Task: estimate the mBJ result for Al4C2SSe (space group I-4).
Answer: computed smallest direct gap 2.382 eV

Task: estimate the DD-r2SCANH result for magnesium metastannate (MgSnO3) (space group Cmcm).
Answer: computed smallest direct gap 5.255 eV

Task: estimate the HSE06 result for Cs2PoI6 (space group I4/m) (+4.5% biaxial strain in the (001) plane).
Answer: computed smallest direct gap 2.308 eV

Task: estimate the AM05 result for Ba4Cd2Sb3P (space group Cm) (constrained to the Ba4Zn2Sb3P lattice).
Answer: computed smallest direct gap 0.608 eV